DFT results

IrBeAl (P4/nmm); time-dependent LDA; TDDFT principal electron energy-loss peak position: 21.9 eV
BaNb2WSe6 (P-62m); r2SCAN+rVV10 with independent particles and r2SCAN+rVV10's gap; ε_∞ (IPA): 10.95; difference in optical absorption threshold between polarizations: 0.59 eV
PtTe (R-3m); r2SCAN, from the Fermi surface; directionally averaged Drude plasma energy: 6.33 eV
NaCa2Cu6Ge6 (I4/mmm); GGA-PBEsol; calculated density: 6.03 g/cm3; N(E_F): 0.32 per eV per atom
Hg2WTe2O8 (P-1); DD-RSH-CAM with spin-orbit coupling; computed bandgap energy: 5.30 eV
liberite (Li2BeSiO4); r²SCAN; ΔE_f: -2.83 eV/atom
YRhP (P63/mmc); GGA-PBE; net spin moment: 0.00 μB/atom
KLiF2 (Pnma); r²SCAN; ΔE_f: -3.00 eV/atom
NaRuAs (P4/nmm); r²SCAN; ΔE_f: -0.50 eV/atom
Ga4SeS3 (R3m); HSE; computed bandgap energy: 2.29 eV
PrCu2Si2(102) surface (I4/mmm); r²SCAN; surface energy: 1.46 J/m^2
CsCl-type VRu; r2SCAN+rVV10; highest nuclear quadrupole resonance frequency of ⁵¹V: 0.00 MHz
Bi2IBr (C2/m), temperature: 600, bands: hse06, doping: 20; Boltzmann transport in two models of scattering (r2SCAN's bands fitted to HSE06's, with spin-orbit coupling); two-signed Seebeck coefficient S (T = 600 K): -4 uV/K
YMgPd2As2 (P63/mmc); r²SCAN; ΔE_f: -0.94 eV/atom
LiYbAlF6 (P-31c); r²SCAN; calculated density: 4.96 g/cm3; E_compound − E_competing phases: -6 meV atom⁻¹; cohesive energy (E_coh): 5.17 eV/atom
CuTh3PO5 (P3m1); r²SCAN; computed direct band gap: 1.05 eV